Crystal & Case & Method & Remark & C 1s core-level binding energy (CLBE, from the surface's pre-adsorption vacuum level, aligned to one measured peak) [eV] \\
\hline
low-cristobalite SiO₂ (101) facet carrying trimethylsilyloxy groups at 2.4/nm² and OH at 2.4/nm² & C atom (in C2H4O; bonded to 3 H and C) of reacted MeCHO (turned into C3H7O (with CH3 from the slab, on Si)), θ = 0.61 nm⁻² & PBEsol ΔSCF on r2SCAN+rVV10 geometries & its lab check passed, but had no case like this; one of several forms of this termination; other products may be lower & 289.91 \\